Computed values

formula; space group; theory; result
CrAg2O2; #164; r2SCAN+rVV10; "density of states N(E) averaged over approximately E_F ± 0.4 eV 0.352 states/eV per atom; electron spin polarization in an energy window around E_F 84.87 %; max. atomic spin moment m_s 2.440 μB"
Os2YSi2; #139; BEEF-vdW; density of states N(E) averaged over approximately E_F ± 0.4 eV 0.548 states/eV per atom